Calculated properties

Calculations on Ag substituting for Zr in monoclinic zirconium oxide (P21/c, no. 14) (charge 0, spin 1/2, about C1 symmetry, nucleus: O with 3 Zr at 2.08 to 2.18 Å and 1 O at 2.36 Å, 2.36 Å from the atom with the most spin) with HSE (remark: a lower, rearranged state exists) yield a ¹⁷O A-tensor eigenvalue of smallest magnitude of -5.78 MHz, a ¹⁷O A-tensor eigenvalue of intermediate magnitude of -6.49 MHz, a principal component of A(¹⁷O) with the largest absolute value of -95.0 MHz and a core-polarisation term of the isotropic ¹⁷O HFCC of 25.2 MHz. Calculations on Fe substituting for Ge in argutite (germanium oxide) (charge -1, spin 5/2, about D2h symmetry, nucleus: O with 2 Ge at 1.83 Å and 1 Fe at 1.99 Å, 1.99 Å from the atom with the most spin, mean of 2 alike) with HSE yield a ¹⁷O A-tensor eigenvalue of smallest magnitude of -13.0 MHz, a ¹⁷O A-tensor eigenvalue of intermediate magnitude of -14.7 MHz, a principal component of A(¹⁷O) with the largest absolute value of -20.6 MHz and a core-polarisation term of the isotropic ¹⁷O HFCC of 1.92 MHz. Calculations on Zr substituting for Hf next to interstitial N in m-hafnium dioxide (charge 0, spin 1/2, about C1 symmetry, nucleus: O with 1 Zr at 2.05 Å and 2 Hf at 2.06 to 2.10 Å, 3.67 Å from the atom with the most spin) with HSE (remark: this charge is never the stable one) yield a ¹⁷O A-tensor eigenvalue of smallest magnitude of -0.81 MHz, a ¹⁷O A-tensor eigenvalue of intermediate magnitude of -0.92 MHz, a principal component of A(¹⁷O) with the largest absolute value of -5.63 MHz and a core-polarisation term of the isotropic ¹⁷O HFCC of 1.11 MHz. With HSE, we obtain for Fe on Ga's site next to Li on Ga's site in β-Ga2O3 (C2/m) (charge -2, spin 5/2, on the Ga site with 6 O at a mean 2.00 Å and the Ga site with 6 O at a mean 2.00 Å, about C1 symmetry, nucleus: O with 2 Ga at 1.81 to 1.93 Å, 1 Fe at 2.01 Å and 1 Li at 2.28 Å, 2.01 Å from the atom with the most spin) a ¹⁷O A-tensor eigenvalue of smallest magnitude of -9.83 MHz, a ¹⁷O A-tensor eigenvalue of intermediate magnitude of -11.3 MHz, a principal component of A(¹⁷O) with the largest absolute value of -18.1 MHz and a core-polarisation term of the isotropic ¹⁷O HFCC of 2.62 MHz. With HSE, we obtain for Ca on Al's site next to interstitial H in alpha-Al2O3 (R-3c) (charge +1, spin 1/2, about C1 symmetry, nucleus: O with 4 Al at 1.86 to 1.99 Å, 2.58 Å from the atom with the most spin) a ¹⁷O A-tensor eigenvalue of smallest magnitude of 1.14 MHz, a ¹⁷O A-tensor eigenvalue of intermediate magnitude of 1.17 MHz, a principal component of A(¹⁷O) with the largest absolute value of -14.1 MHz and a core-polarisation term of the isotropic ¹⁷O HFCC of 4.00 MHz. With HSE, we obtain for Hf substituting for Si next to Zr substituting for Si in quartz (silicon dioxide) (P3221, no. 154) (charge -1, spin 1/2, about C1 symmetry, nucleus: O with 2 Si at 1.61 to 1.62 Å, 3.58 Å from the atom with the most spin) (remark: a lower, rearranged state exists) a ¹⁷O A-tensor eigenvalue of smallest magnitude of -13.0 MHz, a ¹⁷O A-tensor eigenvalue of intermediate magnitude of -13.1 MHz, a principal component of A(¹⁷O) with the largest absolute value of -16.3 MHz and a core-polarisation term of the isotropic ¹⁷O HFCC of 0.44 MHz. With HSE, we obtain for Ga on Hf's site next to Ti on Hf's site in HfZrO4 (Pc) (polar orthorhombic phase, Hf and Zr in alternate (001) planes, charge 0, spin 1/2, about C1 symmetry, nucleus: O with 1 Hf at 2.10 Å, 1 O at 2.17 Å, 1 Ti at 2.17 Å and 1 Zr at 2.22 Å, 2.17 Å from the atom with the most spin) (remark: a lower, rearranged state exists) a ¹⁷O A-tensor eigenvalue of smallest magnitude of -0.24 MHz, a ¹⁷O A-tensor eigenvalue of intermediate magnitude of 2.01 MHz, a principal component of A(¹⁷O) with the largest absolute value of -226 MHz and a core-polarisation term of the isotropic ¹⁷O HFCC of 65.4 MHz. With HSE, we obtain for F substituting for O next to Ti substituting for Hf in hafnon (hafnium orthosilicate) (charge 0, spin 1/2, about Cs symmetry, nucleus: O with 1 Si at 1.62 Å, 1 Ti at 2.01 Å and 1 Hf at 2.21 Å, 2.01 Å from the atom with the most spin) a ¹⁷O A-tensor eigenvalue of smallest magnitude of 3.23 MHz, a ¹⁷O A-tensor eigenvalue of intermediate magnitude of 6.44 MHz, a principal component of A(¹⁷O) with the largest absolute value of 8.94 MHz and a core-polarisation term of the isotropic ¹⁷O HFCC of -0.02 MHz.